First-principles data

Calculations on antifluorite Na₂Se with DFT (PBEsol) yield an energy of formation of -1.04 eV/atom. Experiment gives Na2Se (Fm-3m) a formation enthalpy of -343.2 kJ/mol.